Task: estimate the DFT (PBEsol) result for KTlCl2 in P-3m1.
Answer: theoretical band gap 3.53 eV